According to r2SCAN, anatase TiO₂ has an effective mass of electrons of 0.64 m0. In the lab, it shows an electron mass of 1 m_e (anatase, approximate).
According to PBEsol, LaScTa2O8 [Cm] (+2% uniaxial strain along [100], other dimensions held) has an effective mass of electrons of 1.53 m0.
At the PBE+D3(BJ) level, CsRbGe2Br6 [P4/mmm] (on the lattice of CsRbSn2Br6) shows an effective mass of electrons of 0.22 m0.
At the SCAN level, an isolated sheet of TiPt₂S₂Se₄ (-2% uniaxial strain along a shortest lattice vector) (remark: doubtful) shows an effective mass of electrons of 0.42 m0.
At the PBE level, CrAl₃O₆ [R3, no. 146] (at 3 GPa) (remark: doubtful: the k-points may have missed a band edge, or a crossing of bands) shows an effective mass of electrons of 2.79 m0.
According to PBEsol, ordered Ga₀.₅Al₀.₅As₀.₂₅Sb₀.₇₅ [R3m, no. 160] (-2.25% uniaxial strain along [0001], other dimensions held) has an effective mass of electrons of 0.18 m0.
At the rVV10 level, AlCl3 [R-3] (remark: doubtful) shows an effective mass of electrons of 0.47 m0.
According to PBEsol, PbGeTi2O6 [P4/mmm] (at 10 GPa) (remark: doubtful) has an effective mass of electrons of 0.61 m0.
At the PBEsol level, cubic Sr2NiWO6 [Fm-3m] (-1.6% biaxial strain in the (111) plane) (remark: doubtful) shows an effective mass of electrons of 0.65 m0.
According to rev-vdW-DF2, ordered ZrS₁.₅Se₀.₅ [P3m1, no. 156] (on the lattice of Sn2S3Se) has an effective mass of electrons of 0.72 m0.
At the PBEsol level, ordered In₀.₅Al₀.₅S₀.₇₅Se₀.₂₅ [Pm, no. 6] (+1.5% biaxial strain in the (010) plane, other dimensions held) shows an effective mass of electrons of 0.37 m0.
According to optB88-vdW, β-NaS (at 4 GPa) has an effective mass of electrons of 0.50 m0.
According to PBE+D3(BJ), MgSn₅O₆ [Cm, no. 8] (at 5 GPa) (remark: doubtful: the gap is so narrow that the bands may be inverted) has an effective mass of electrons of 0.21 m0.
According to PBEsol, MgCd3Zn4O8 [Pm] (+1.5% uniaxial strain along [001]) (remark: doubtful: the gap is so narrow that the bands may be inverted) has an effective mass of electrons of 0.09 m0.
At the PBEsol level, beta-quartz SiO₂ (+0.5% biaxial strain in the (0001) plane) shows an effective mass of electrons of 0.52 m0. Experiment gives SiO2 (amorphous) an electron mass of 0.5 m_e (film, tunnelling effective mass, thermally grown thin oxide, Fowler-Nordheim tunnelling).
At the PBE level, ordered Mg₀.₂₅Cd₀.₅Zn₀.₂₅O [P3m1, no. 156] shows an effective mass of electrons of 0.12 m0.
At the MS2 level, Yb2Ti2O7 [Fd-3m] shows an effective mass of electrons of 0.99 m0.
According to PBEsol, ZnGaAlO4 [Imma] (+1% biaxial strain in the (001) plane, other dimensions held) has an effective mass of electrons of 0.28 m0.
At the WC level, Na₂SiO₃ [Cmc2₁, no. 36] (+2% biaxial strain in the (010) plane, other dimensions held) shows an effective mass of electrons of 0.47 m0.
At the MS2 level, CuGaCl₄ [Cmmm, no. 65] (at 2 GPa) (remark: doubtful) shows an effective mass of electrons of 0.50 m0.
At the PBEsol level, weberite-type Y₃TaO₇ [C222₁, no. 20] (+2% uniaxial strain along [010]) shows an effective mass of electrons of 1.09 m0.
According to LAK, ScInSiGeO₇ [C2, no. 5] (C2 order with 100% unlike pairs) has an effective mass of electrons of 0.45 m0.
According to LDA, In2BP2As [Imm2] (remark: doubtful: the gap is so narrow that the bands may be inverted) has an effective mass of electrons of 0.29 m0.
At the LDA level, Sr₂CP₂Cl₂ [C2/m, no. 12] shows an effective mass of electrons of 1.94 m0.